Simulation summary

Q: What does PBE+D3(BJ) give for InSb<sub>3</sub>STe<sub>2</sub>Se<sub>3</sub> in Cm?
A: The ρ is 5.926 g/cc, the mean NN distance is 2.693 Å, the lattice parameter along the a axis is 14.57 Å, the b lattice parameter is 3.986 Å, the lattice parameter c is 9.800 Å and the conventional unit-cell parameter β is 98.73 deg.

Task: estimate the HSE06@PBE result for an isolated sheet of SnBiSbTe<sub>4</sub>.
Answer: computed band gap 0.9 eV

In the lab, ZrN (Fm-3m) shows a formation enthalpy of -365.5 kJ/mol (298 K).
Task: estimate the MS2 result for ZrN (zirconium nitride) in P6<sub>3</sub>/mmc.
Answer: E<sub>f</sub> -1.8 eV per atom

Task: estimate the LAK result for PbZrO<sub>3</sub> (lead zirconium oxide) in Amm2 (+1.6% biaxial strain in the (001) plane).
Answer: strain-induced change in total energy 5.984 meV/atom and mean in-plane stress σ<sub>∥</sub> (positive = tensile) 4.115 GPa